First-principles data

LAK on r2SCAN geometries predicts that an O atom (bonded to 1 In, 2 Ga and 1 Zn at 1.88 to 2.16 Å) in low-density a-InGaZnO4 (ρ = 5.53 g/cm³) (defect-free, quenched sample 3) (remark: such values missed their lab check; a learned potential made the glass) has a NQCC C_Q for ¹⁷O of 2.05 MHz.